First-principles data

Compound & Symmetry & Functional & Volume [Å³ per atom] \\
\hline
Ba$_2$Cl$_3$Hf$_2$P$_3$ & No. 187 & DFT (PBEsol) & 23.9 \\